According to r²SCAN, CaMgIn in P4/nmm has an In 5s orbital occupancy per atom of 1.6, an occupied In 5s band centre relative to E_F of -5.37 eV, an In 5p orbital occupancy per atom of 3.6 and an occupied In 5p band centre relative to E_F of -1.47 eV.